tetragonal Y$_{2}$Pt$_{4}$AgGa$_{3}$ (No. 115) by r2SCAN meta-GGA => absorption cross section per unit volume of a small sphere in water from 400 to 700 nm 23 μm²/μm³, absorption cross section per unit volume of a small sphere in water from 700 to 1350 nm 5.2 μm²/μm³